1. Fe7Pd9 [I4/mmm], (110) biaxial strain, ε = +1%: PBEsol (remark: not the ground state) strain perpendicular to the (110) plane -0.913 %
2. MgAg2SnSe4 [I-42m], (110) biaxial strain, ε = +0.75%: HSE06 strain perpendicular to the (110) plane -0.694 %
3. URh2Si2 [I4/mmm], (110) biaxial strain, ε = +2.4%: PBEsol strain perpendicular to the (110) plane -0.982 %
4. Hf2Ge [I4/mcm], +1.6% biaxial strain in the (110) plane: r²SCAN strain perpendicular to the (110) plane -0.966 %
5. ordered Hf0.75Zr0.25O2 [P-4m2], (110) biaxial strain, ε = -2%: PBEsol strain perpendicular to the (110) plane 0.810 %
6. MnCo5Ga2 [I4/mmm], +1% biaxial strain in the (110) plane: PBEsol strain perpendicular to the (110) plane -1.340 %
7. RhCo3Ag3Cu [P-4m2], -0.75% biaxial strain in the (110) plane: PBEsol strain perpendicular to the (110) plane 0.739 %
8. Nb2Co3Al [P4/mmm], +3% biaxial strain in the (110) plane: r²SCAN strain perpendicular to the (110) plane -3.428 %